{"compound": "wurtzite AlN", "space_group": "P63mc", "system": "Y on Al's site next to interstitial H, charge -1, atom: Y with 1 H at 1.96 Å and 5 N at 2.18 to 2.92 Å, part of the defect", "method": "PBEsol ΔSCF on r2SCAN geometries", "remark": "such values missed their lab check, which had only other elements", "Y 3d core-level binding energy shift relative to substitutional Y on the Al site in charge state 0 [eV]": -0.87}